DFT results

Task: estimate the r2SCAN+rVV10 result for bulk Al0.67Sc0.33N in the wurtzite structure (ordered alloy with zigzag chains of the rarer cation, at -2% biaxial strain in its (0001) plane) (remark: not checked against measurements).
Answer: spontaneous polarization normal to (0001) (counted from the layered hexagonal structure) 119.6 μC/cm²